Calculated properties

formula & space group & system & functional & average DOS within approximately ±0.2 eV of the Fermi level [states/eV per atom] & avg. Fermi velocity vF [10⁵ m/s] \\
\hline
Au2AgZn & P4/mmm, No. 123 & 8 GPa & r²SCAN+SOC & 0.255 & 11.85 \\